Q: What does r2SCAN + SOC give for hexagonal B$_{6}$BrCs$_{3}$H$_{12}$S$_{4}$ [P6$_{3}$mc]?
A: The spin splitting of the valence band is 9 meV, the spin-splitting coefficient α$_{VB}$ is 0.09 eV Å and the conduction-band spin splitting is 1 meV.

Task: estimate the r2SCAN + SOC result for K3AuO2 [P42/mnm].
Answer: spin splitting of the valence band 0.00 meV, spin-splitting coefficient α$_{VB}$ 0.00 eV Å, conduction-band spin splitting 0.00 meV and linear spin-splitting coefficient of the conduction band 0.00 eV Å

Q: What does r2SCAN + SOC give for orthorhombic AgBiCs$_{2}$ [Cmcm]?
A: The spin splitting of the valence band is 0.00 meV, the spin-splitting coefficient α$_{VB}$ is 0.00 eV Å, the conduction-band spin splitting is 0.00 meV and the linear spin-splitting coefficient of the conduction band is 0.00 eV Å.

Task: estimate the r2SCAN + SOC result for monoclinic C$_{17}$H$_{13}$NO$_{4}$Ti [P2$_{1}$].
Answer: spin splitting of the valence band 1 meV and conduction-band spin splitting 0.00 meV